Simulation summary

Calculations on B on C's site next to Mg on Si's site in 4H-SiC in P63mc (4H polytype, charge 0, spin 1/2, on the hexagonal site of Si and the quasi-cubic site of C, about C1 symmetry, nucleus: Si with 4 C at 1.86 to 1.89 Å, 1.86 Å from the atom with the most spin, the higher in isotropic coupling's size of 2 such) with DD-PBE0 on HSE06 geometries (remark: this charge is never the stable one; the isotropic part lacks core polarization) yield an isotropic HFCC of ²⁹Si of 23.1 MHz and an anisotropic ²⁹Si hyperfine constant b (A∥ = a + 2b) of -0.93 MHz.
Calculations on substitutional zinc adjacent to a nickel interstitial defect in Si (charge 0, spin 1, about C3v symmetry, nucleus: Si with 4 Si at 2.35 to 2.37 Å, 4.3 Å from the atom with the most spin, mean of 6 alike) with DD-PBE0 on HSE06 geometries (remark: the ground state is unsure; the isotropic part lacks core polarization) yield an isotropic HFCC of ²⁹Si of -3.96 MHz and an anisotropic ²⁹Si hyperfine constant b (A∥ = a + 2b) of -1.37 MHz.